{"compound": "CoFe", "system": "(110)-oriented slab, approximately 8 Å thick, with Ti on the outermost Fe sites", "method": "PBE", "mean distance to the nearest neighbour [Å]": 2.420, "height between the outermost atoms [Å]": 6.484, "distance from a replaced site to the nearest atom of the rest of the film [Å]": 2.491}
{"compound": "Cd2SnO4", "space_group": "Pbam", "method": "LDA", "remark": "doubtful: it includes the strain energy of another functional's geometry", "formation energy [eV per atom]": -1.50}
{"compound": "GeC7", "space_group": "P-43m", "method": "PBE", "density [g/cm³]": 4.506, "mean distance to the nearest neighbour [Å]": 1.655, "lattice constant a [Å]": 3.865, "mean distance from C to its 4 nearest neighbours [Å]": 1.658, "mean distance from Ge to its 4 nearest neighbours [Å]": 1.816}
{"compound": "tetragonal Li2GaPTe", "space_group": "P4/mmm, no. 123", "system": "(110)-oriented surface, film thickness 7.6 Å", "method": "PBE", "remark": "doubtful: it includes the strain energy of another functional's geometry", "surface energy [J/m²]": 0.36}
{"compound": "InGaN2", "space_group": "Pmn21", "system": "(100) surface, 5.0 Å film", "method": "PBEsol", "surface energy [J/m²]": 1.56}
{"compound": "K2NiF4-type K2MnF4", "method": "MACE-MPA-0+D3(BJ) (machine-learned potential)", "volume [Å³ per atom]": 17.1}
{"compound": "rhombohedral YScGa2O6", "space_group": "R3, no. 146", "method": "PBEsol", "shear modulus (Hill average) [GPa]": 73.19, "Young's modulus (Hill average) [GPa]": 193.3, "highest zone-centre vibration of the computed cell [cm⁻¹]": 661.2, "energy of mixing from YGaO3 and ScGaO3 in the R32 structure [meV/atom]": -12.87, "Poisson's ratio (Hill average)": 0.321, "longitudinal speed of sound in a polycrystal [km/s]": 7.117}
{"compound": "VCoSi", "space_group": "Pnma", "method": "MACE-MPA-0 (machine-learned potential)", "formation energy [eV per atom]": -0.59}